Task: estimate the PET-OMat-S+D3(BJ) (machine-learned potential) result for the (100) facet of ordered In0.6Ga0.4P (space group #5) (4.5 Å film).
Answer: surface formation energy 1.10 J m-2

Q: What does HSE06 hybrid DFT give for the (001) facet of Rb4OBr2 (space group #139) (8.5 Å film)?
A: The electron affinity (EA) is 1.23 eV.

Task: estimate the r2SCAN+D3(BJ) result for a neutral Sb-on-Br antisite defect in Sr3SbBr3 (space group #221) (28-atom cell) (remark: doubtful: the moment doesn't fit the electron count, so bands are partly filled on this k-mesh).
Answer: computed largest gap near E_F 0.972 eV and computed ε(lowest unoccupied) − ε(highest occupied) 0.000 eV

Q: What does r2SCAN+D3(BJ) give for a La atom occupying a Hf lattice site (site 2 of 2) in Hf2TaSnS8 (space group #156) (1 in 8)?
A: The substitutional energy is 1.87 eV.

Q: What does vdW-DF-C09 give for a neutral vacancy on the Sc sublattice (next to 1 C and 2 N) in Sc4CN (space group #10) (24-atom cell)?
A: The near-Fermi-level density of states (DOS, window half-width ≈ 0.4 eV) is 0.790 states/eV per atom.

Q: What does HSE06 hybrid DFT give for a neutral vacancy on the Zn sublattice (next to 2 Pd and 10 Zn) in PdZn8 (space group #139) (27-atom cell)?
A: The near-Fermi-level density of states (DOS, window half-width ≈ 0.4 eV) is 0.212 states/eV per atom.

Q: What does r2SCAN meta-GGA give for the (001) facet of NbWB (space group #63) (7.9 Å film)?
A: The E_vac − E_F is 3.84 eV.

Q: What does r2SCAN meta-GGA give for the (010) facet of Ag2HgGeSSe3 (space group #8) (4.1 Å film)?
A: The surface formation energy is 0.38 J m-2.

Task: estimate the DFT (PBEsol) result for Ru substituting for Ir (next to 10 Ir and 2 Mn) in MnIr8 (space group I4/mmm) (1 in 24) (remark: doubtful).
Answer: total magnetic moment per cell 3.463 μB

Task: estimate the DFT (PBEsol) result for the (100) surface of FePd2Cu (space group I4/mmm) (7.8 Å film).
Answer: mean distance to the closest neighbouring atom 2.563 Å, film thickness t from the outermost nuclear positions 5.820 Å and smallest interatomic separation 2.530 Å

Task: estimate the DFT-LDA result for the (11-20) surface of MgS2 (space group R-3m) (3.9 Å film) (remark: doubtful: it includes the strain energy of another functional's geometry).
Answer: surface formation energy 0.70 J m-2

Q: What does r2SCAN meta-GGA give for a Lu atom occupying an Y lattice site in cubic Laves phase YCo2 (space group #227) (1 in 8)?
A: The substitutional energy is -0.29 eV.

Task: estimate the HSE06 hybrid DFT result for the (110) facet of chalcopyrite CuBSe2 (space group #122) (5.6 Å film).
Answer: mean distance to the closest neighbouring atom 2.084 Å, film thickness t from the outermost nuclear positions 4.611 Å and smallest interatomic separation 1.916 Å

Task: estimate the optB88-vdW result for a neutral vacancy on the W sublattice (next to 4 S and 2 Se) in NbW4S8Se2 (space group #8) (30-atom cell).
Answer: near-Fermi-level density of states (DOS, window half-width ≈ 0.4 eV) 0.361 states/eV per atom

Q: What does DFT (PBEsol) give for a S atom occupying a Se lattice site (next to 1 Mn and 3 Sb) in MnSb4Se7 (space group #12) (1 in 21) (remark: not the ground state)?
A: The lattice parameter a is 13.15 Å, the length of lattice vector b is 3.971 Å, the cell length c is 12.04 Å, the average bond length at the dopant site (4 nearest neighbors) is 2.645 Å and the per-atom volume change ΔV/V_0 is -0.416 %.

Q: What does optB88-vdW give for a Ti atom occupying a Nb lattice site in ordered Ta0.5Nb0.5Ru2Rh (space group #123) (1 in 4)?
A: The near-Fermi-level density of states (DOS, window half-width ≈ 0.4 eV) is 0.993 states/eV per atom.